According to DFT-LDA, TiIrGa5 (space group P4/mmm) has an average DOS within approximately ±0.2 eV of the Fermi level of 0.481 states/eV per atom.